According to DFT-LDA, Ag₃In₄ in I4/mmm (+3% biaxial strain in the (001) plane) has an average DOS within approximately ±0.2 eV of the Fermi level of 0.352 states/eV per atom, a strain energy of 7.489 meV atom⁻¹ and an average in-plane stress (tensile positive) of 1.960 GPa.